First-principles data

Compound & Symmetry & System & Functional & Remark & Result \\
\hline
baddeleyite-type HfO2 & - & tantalum on the hafnium site next to carbon on the oxygen site (Ta(Hf)–C(O)), charge -1, on the O site with 4 Hf at 2.14 to 2.25 Å & DFT (r2SCAN) & such values missed their lab check, which had only other elements; the frozen core may make Hf's shifts 10 to 20% too large & initial-state Hf 4f core-level shift ΔE_B with respect to the perfect crystal for the atom at 2.6 Å from the defect centre -0.67 eV; initial-state Hf 4f core-level shift ΔE_B with respect to the perfect crystal for the atom at 2.7 Å from the defect centre -0.64 eV; initial-state Hf 4f core-level shift ΔE_B with respect to the perfect crystal for the atom at 3.0 Å from the defect centre -0.54 eV \\
tetragonal HfSiO4 & I4_1/amd & titanium on the hafnium site next to lanthanum on the hafnium site (Ti(Hf)–La(Hf)), charge -1 & DFT (r2SCAN) & such values missed their lab check, which had only other elements & initial-state Hf 4f core-level shift ΔE_B with respect to the perfect crystal for the atom at 5.0 Å from the defect centre -0.59 eV \\